r2SCAN predicts that cubic Ti3NbC4 (titanium niobium carbide) in Pm-3m has a formation energy from the elements of -0.92 eV atom⁻¹.
r2SCAN+rVV10 with HSE06 band edges gives a film of rhombohedral Bi3Se4(0001) on rhombohedral CaSnF6(01-12) (remark: this method failed a lab check: a barrier's change between two metals on one substrate) a Schottky barrier height for electrons of 1.61 eV and a Schottky barrier height for holes of 6.36 eV.